DFT results

intermetallic Sr₂PtZn₆ (space group #164) by r2SCAN => platinum 5d occupation number per atom 9.4, centroid of the occupied Pt 5d PDOS (EF = 0) -3.12 eV, zinc 3d occupation number per atom 10, centroid of the occupied Zn 3d PDOS (EF = 0) -7.45 eV
intermetallic YFe₆In₆ (space group #71) by r2SCAN => indium 5p occupation number per atom 2.4, centroid of the occupied In 5p PDOS (EF = 0) -3.17 eV
Ag₆Br₅Cl (space group #156) by r2SCAN+rVV10 => silver 4d occupation number per atom 9.9, DOS-weighted average of E − E_VBM over occupied Ag 4d states -2.50 eV, bromine 4p occupation number per atom 5.5, DOS-weighted average of E − E_VBM over occupied Br 4p states -2.49 eV, chlorine 3p occupation number per atom 5.6, DOS-weighted average of E − E_VBM over occupied Cl 3p states -2.97 eV
NaVH₂P₂O₈ (space group #15) by r2SCAN+U => oxygen 2p occupation number per atom 5.0, DOS-weighted average of E − E_VBM over occupied O 2p states -4.57 eV
La₂Ir₃PtSi₄ (lanthanum iridium platinum silicide) (space group #115) by r2SCAN => platinum 5d occupation number per atom 8.9, centroid of the occupied Pt 5d PDOS (EF = 0) -4.46 eV, silicon 3p occupation number per atom 2.7, centroid of the occupied Si 3p PDOS (EF = 0) -4.03 eV
intermetallic Eu₈In₃ (space group #2) by r2SCAN => indium 5p occupation number per atom 2.4, centroid of the occupied In 5p PDOS (EF = 0) -0.98 eV
Gd₃Au₃Sb₄ (gadolinium gold antimonide) (space group #220) by r2SCAN+rVV10 => gadolinium 5d occupation number per atom 2.2, DOS-weighted average of E − E_VBM over occupied Gd 5d states -2.64 eV, gadolinium 4f occupation number per atom 7.1, DOS-weighted average of E − E_VBM over occupied Gd 4f states -5.48 eV, gold 5d occupation number per atom 9.5, DOS-weighted average of E − E_VBM over occupied Au 5d states -5.19 eV
Cr₅B₂P (space group #140) by r2SCAN => chromium 3d occupation number per atom 5.2, centroid of the occupied Cr 3d PDOS (EF = 0) -2.63 eV, boron 2p occupation number per atom 2.6, centroid of the occupied B 2p PDOS (EF = 0) -4.60 eV, phosphorus 3p occupation number per atom 3.5, centroid of the occupied P 3p PDOS (EF = 0) -5.58 eV
Zr5Sn3Te (space group P63/mcm) by r2SCAN => zirconium 4d occupation number per atom 3.2, centroid of the occupied Zr 4d PDOS (EF = 0) -2.00 eV, tin 5s occupation number per atom 1.3, centroid of the occupied Sn 5s PDOS (EF = 0) -7.94 eV, tin 5p occupation number per atom 3.0, centroid of the occupied Sn 5p PDOS (EF = 0) -2.71 eV
LiV₂B₆ (lithium vanadium boride) (space group #191) by r2SCAN => vanadium 3d occupation number per atom 3.8, centroid of the occupied V 3d PDOS (EF = 0) -2.98 eV, boron 2p occupation number per atom 2.6, centroid of the occupied B 2p PDOS (EF = 0) -4.98 eV
intermetallic LaPd₆Pt₆ (space group #71) by r2SCAN => lanthanum 5d occupation number per atom 1.9, centroid of the occupied La 5d PDOS (EF = 0) -3.13 eV, lanthanum 4f occupation number per atom 0.2, centroid of the occupied La 4f PDOS (EF = 0) -2.09 eV, palladium 4d occupation number per atom 9.3, centroid of the occupied Pd 4d PDOS (EF = 0) -2.42 eV
intermetallic Ni₅Ga₄Al (space group #123) by r2SCAN => aluminum 3p occupation number per atom 2.4, centroid of the occupied Al 3p PDOS (EF = 0) -4.67 eV
intermetallic NbNi (space group #166) by r2SCAN => niobium 4d occupation number per atom 4.3, centroid of the occupied Nb 4d PDOS (EF = 0) -2.36 eV, nickel 3d occupation number per atom 8.7, centroid of the occupied Ni 3d PDOS (EF = 0) -2.41 eV
CePO₄Cl (space group #12) by r2SCAN => oxygen 2p occupation number per atom 4.8, DOS-weighted average of E − E_VBM over occupied O 2p states -2.98 eV, chlorine 3p occupation number per atom 5.3, DOS-weighted average of E − E_VBM over occupied Cl 3p states -1.13 eV
Cu₄ZrTe₄ (copper zirconium telluride) (space group #121) by r2SCAN+rVV10 => tellurium 5p occupation number per atom 4.6, DOS-weighted average of E − E_VBM over occupied Te 5p states -3.16 eV
Sr₂PtCu₃Sb₄ (strontium platinum copper antimonide) (space group #115) by r2SCAN => antimony 5p occupation number per atom 4.0, centroid of the occupied Sb 5p PDOS (EF = 0) -3.45 eV